Computed values

Crystal & Space group & Case & Method & Remark & Result \\
\hline
aqueous In-O scission with F⁻ as the etching species (InF₂(H₂O)-OIn(OH)₂(H₂O) cluster for In₂O₃) & - & plus 3 explicit H2O, etchant conc. 1 M, route beginning with attachment of the incoming group to the metal & ωB97M-V/SMD//B3LYP-D4 & this method missed its lab check; includes the metal's uptake of water; the metal may hold too few waters; forms with a further bridge, which can be much lower, were left out & Gibbs energy of the reactant complex relative to the separated reactants (25 °C) -50.7 kJ/mol; Gibbs energy of the first transition state relative to the separated reactants (In-F forms, 25 °C) -23.1 kJ/mol; Gibbs energy of the intermediate relative to the separated reactants (with the bond whole and a new group other than water on the metal, 25 °C) -75.7 kJ/mol; Gibbs energy of the second transition state relative to the separated reactants (In-O breaks, 25 °C) -22.5 kJ/mol; Gibbs energy of the product complex relative to the separated reactants (25 °C) -24.2 kJ/mol \\
gaseous Ti(OEt) & - & name: ethoxotitanium & binary-encounter-Bethe (BEB) theory on Hartree-Fock orbitals with an ωB97M-V threshold & not checked against measurements; Hartree-Fock's electronic state may differ from DFT's; a ground state's spin is unsure & total electron-impact ionization cross section at 8 eV 0.755 Å²; total electron-impact ionization cross section at 10 eV 1.46 Å²; total electron-impact ionization cross section at 12 eV 2.18 Å²; total electron-impact ionization cross section at 15 eV 3.41 Å²; total electron-impact ionization cross section at 20 eV 5.66 Å²; total electron-impact ionization cross section at 30 eV 8.66 Å² \\
otherwise hydrogen-covered silicon (110) face & - & band of the antisymmetric deformation of SiH3 bonded to Si (2 modes per cell) at the reacting site after the step Si2H6(g) → Si2H5* + H* (at two bonded surface atoms (bare Ge and bare Ge)), cell area 1.3 nm² & DFT-PBEsol & the product may have lower forms & harmonic wavenumber (intensity-weighted mean) 887 cm-1 \\
N₂H₄* + Cl* → NH₂NH* + HCl* on Mo(110) (5.3 Cl/nm² precoverage) & - & surface cell area 1.12 nm² & harmonic transition-state theory on r²SCAN+rVV10//rev-vdW-DF2 & the same calculation in rev-vdW-DF2 missed its lab check on clean surfaces' barriers; an adsorbed state may be short-lived; the layer rearranges into a higher form than its reference, and a lower one may exist & log10 of the backward rate constant in s⁻¹ (300 °C, per site at unit coverages) 9.8 \\
IGZO (InGaZnO₄) & #10 & Al-on-Zn substitution, Ga and Zn ordered in rows, charge +1, Cs symmetry, local vibrational mode: the highest of 2 & DFT-r2SCAN & may lie within the host's longitudinal optical band & share of the mode's kinetic energy (on an O 1.79 Å from the defect's Al, the higher in share of 2 such) 0.32; share of the mode's kinetic energy (on the defect's Al) 0.30; share of the mode's kinetic energy (on an O 1.79 Å from the defect's Al, the lower in share of 2 such) 0.21 \\
AlH(CH₃)₂ + SiH₄ → Al(SiH₃)(CH₃)₂ + H₂ (silylation, gas phase) & - & - & ωB97X-D3(BJ) & - & reaction entropy at 298 K and 1 bar -6.1 J/(mol K); zero-point contribution to the reaction enthalpy -8.8 kJ/mol \\
the reaction SiH3N(CH3)2* → SiH2N(CH3)2* + H* on W(110) & - & - & rev-vdW-DF2 & not checked against measurements & reaction energy (each species adsorbed separately) -0.25 eV \\
dissociative electron ionisation of an isolated IrO₂F₂ molecule giving neutral IrO₂F, F⁺ and 2 outgoing electrons & - & - & PBE0-D3(BJ)//ωB97X-D3(BJ) & not checked against measurements & thermochemical threshold energy at 0 K 19.63 eV \\
silanol-terminated SiO₂ (α-cristobalite, (101) face) with 4.9 single ≡Si–OH sites per nm² & - & Hf atom (in C6H17HfN2; bonded to H and 2 N, and to 2 O of the surface) of the adsorbed product of the step O-Hf(NEtMe)3* + H2 → O-HfH(NEtMe)2* + HNEtMe (earlier: Hf(NEtMe)4 binds at O-H and loses NEtMe as HNEtMe), at a coverage of 0.61/nm² & PBEsol ΔSCF on r²SCAN+rVV10 geometries & its lab check passed, but had no case like this; its calibration, in a metal, may not carry over; the product may have lower forms; less sure for a transition metal in a compound & core-level Hf 4f7/2 binding energy (from the vacuum level of the adsorbate-free surface, calibrated to one measured line) 20.66 eV \\
CCHCHC(CH)CHC(a) → CCHCHC(C)CHC(a) + H(a) on the Ru(0001) facet & - & - & harmonic transition-state theory on rev-vdW-DF2 & this method missed its lab check on barriers & log10 of the forward rate constant in s⁻¹ (200 °C) 10.6; log10 of the forward rate constant in s⁻¹ (300 °C) 11.2; log10 of the forward rate constant in s⁻¹ (400 °C) 11.6; log10 of the backward rate constant in s⁻¹ (300 °C, per site at unit coverages) 8.4 \\
bare Cu(111) & - & reaction AcOH → OAc* + H* (by O-H scission; AcOH = acetic acid), 0.88 nm² cell & optB88-vdW//r²SCAN+rVV10 & not checked against measurements & reaction energy (from the separated reactants to the adsorbed products) -0.79 eV \\
the gas-phase reaction ZnMe(OSiH3) → Zn(OSiH3) + Me & - & - & CCSD(T)//PBE0-D3(BJ) & the same calculation in ωB97M-V missed its lab check & bond dissociation enthalpy at 298 K 330.2 kJ/mol \\
hydroxylated monoclinic HfO2(001), with 7.6 bridging OH per nm² & - & adsorbed product of the step O-H* + MoO2Cl2 → O-MoO2Cl* + HCl, coverage 0.95 per nm² & r²SCAN on r²SCAN+rVV10 geometries & the product may have lower forms & shift of the vacuum level by the adsorbate (relative to the adsorbate-free surface) 0.62 eV \\
NH₂/NH-terminated amorphous Si₃N₄ (4.3 NH₂/nm², 4.3 NH/nm²) & - & tetrakis(ethylmethylamido)hafnium adsorbed, 2.33 nm² supercell & r²SCAN+rVV10 & one patch of a glass that a learned potential made; the slab has a lower form & change in the cell's dipole moment on adsorption (positive if its positive end points outward) -0.74 e Å; zero-point correction to the adsorption energy 0.07 eV; harmonic entropy of adsorption (250 °C, 1 bar) -258 J/(mol K) \\
zero-bias junction of FE ZrO₂(111) (Pca2_1) with Mo-terminated MoN(0001) on both sides & - & thickness 6 cation planes, NiAs-structured MoN strained in plane to the ferroelectric, atomically sharp interfaces, monodomain, polarization with respect to the cubic fluorite phase & RPBE on r²SCAN+rVV10 geometries & the same calculation in r2SCAN+rVV10 missed its lab check; includes any change in the interface's bonding & change in the electron barrier on polarization switching (pointing away from the electrode minus toward it) 0.19 eV \\
bond scission in adsorbed SiF₂I yielding SiFI* + F* on the Ni/Si termination of NiSi(010) (Miller indices for b < a < c) & - & - & RPBE//rev-vdW-DF2 & not checked against measurements & reaction energy (each species adsorbed separately) -0.56 eV \\